[r2SCAN] InGaB2N4 in Amm2, [010] axis strained uniaxially by +1.2%: volume = 9.3 Å³/atom
[PET-OMAD-S (machine-learned potential)] Mg3CdZn4Te8 in P3m1: lowest optical phonon at the zone centre (negative if imaginary) = 16.50 cm⁻¹, mean lattice thermal conductivity at 300 K = 4.893 W/(m K), lattice thermal conductivity across the c axis at 300 K = 5.666 W/(m K), lattice thermal conductivity along the c axis at 300 K = 3.349 W/(m K), mean lattice thermal conductivity at 300 K with a single isotope of each element = 5.009 W/(m K)
[r2SCAN] rhombohedral LaGaO3 in R-3c, +3.6% biaxial strain in the (0001) plane, other dimensions held: mean distance to the nearest neighbour = 2.120 Å, shortest distance from La to its first shell of neighbours = 2.466 Å, longest distance from La to its first shell of neighbours = 2.466 Å
[PBEsol] KAg2SbSe4 in I-42m, biaxially strained by -0.5% in the (100) plane: computed band gap = 0.00 eV
[PBEsol] Cu3CeBi2 in P-3m1: density of states within about 0.2 eV of the Fermi level = 1.367 states/eV per atom, spin polarisation near the Fermi level = 89.02 %, largest spin moment on one atom = 0.862 μB
[rigid-ion Morse (force field)] ZnO in F-43m, shear strain of +3.38% between the [001] and [110] directions: energy relative to the unstrained cell = 2.865 meV/atom, shear stress = 2.333 GPa
[r²SCAN+rVV10] Sn3Ge7 in R3m: density of states within about 0.2 eV of the Fermi level = 0.087 states/eV per atom
[HSE06] SnGe4C in I-4m2 (remark: doubtful: the cell is unstable against strain in DFT): bulk modulus = 82 GPa
[PBEsol] Ti2BiAs3 in Fmm2: volume = 18.2 Å³/atom
[rVV10] Ca2PbBr6 in C2/m (remark: doubtful): hole mass (harmonic mean over directions) = 1.395 m_e
[HSE06] Hf4RhIn in P4/mmm: volume = 20.5 Å³/atom
[r2SCAN] Ir2RhCu in Pmm2: density of states within about 0.2 eV of the Fermi level = 0.994 states/eV per atom, mean Fermi velocity = 3.569 10⁵ m/s, Drude plasma energy (mean over directions) = 5.835 eV, resistivity times mean free path, ρλ (mean over directions) = 7.075 10⁻¹⁶ Ω m²